Simulation summary

Formula, Space group, Functional, Result
Sc3CoPd, Fmmm, r²SCAN, nearest-neighbour Sc–Co distance 2.50 Å; shortest Pd–Pd distance 2.63 Å
Zr₃NiPd₃As₄, Pm, r²SCAN, nearest-neighbour Ni–As distance 2.37 Å; nearest-neighbour Pd–As distance 2.48 Å; nearest-neighbour Zr–As distance 2.68 Å
YMg7Ni5, Imm2, r²SCAN, shortest Ni–Ni distance 2.54 Å; nearest-neighbour Mg–Ni distance 2.56 Å; shortest Mg–Mg distance 2.72 Å; nearest-neighbour Y–Mg distance 2.84 Å
Ti₂Al, Cmcm, r²SCAN, nearest-neighbour Ti–Al distance 2.77 Å; shortest Ti–Ti distance 2.82 Å